Simulation summary

T′-lanthanum cuprate [I4/mmm], +1.6% biaxial strain in (100), no Poisson relaxation / PBEsol / average DOS within approximately ±0.2 eV of the Fermi level 0.120 states/eV per atom / strain energy 5.836 meV atom⁻¹ / mean biaxial stress (tension positive) 4.454 GPa